Crystal; Symmetry; Functional; Formation energy from the elements [eV per atom]
ordered Mg0.5Zn0.5LaIn; Cmme; DFT (r2SCAN); -0.42